| compound | system | theory | remark | result |
|---|---|---|---|---|
| a-InGaZnO4 | Ga atom (bonded to 4 O; 3.81 Å from the defect) at an O vacancy holding two H (charge +2; as one H on metal and a hydroxyl; the missing O was bonded to 3 In and 1 Zn; nearest metals In at 2.0 Å, In at 2.3 Å, In at 2.4 Å, Zn at 2.4 Å and Zn at 3.0 Å) | r2SCAN meta-GGA | such values missed their lab check; a learned potential made the glass | ⁷¹Ga quadrupole coupling constant (C_Q) -13.8 MHz; asymmetry parameter of the nuclear quadrupole interaction 0.51 |
| a-Ga2O3 | Ga atom (bonded to 4 O; 3.04 Å from the defect) at an O vacancy holding one H (charge +1; as H on metal; the missing O was bonded to 3 Ga; nearest metals Ga at 1.8 Å, Ga at 2.0 Å, Ga at 2.9 Å, Ga at 3.0 Å and Ga at 3.4 Å) | LAK on r2SCAN geometries | such values missed their lab check; a learned potential made the glass | ⁷¹Ga quadrupole coupling constant (C_Q) -19.8 MHz |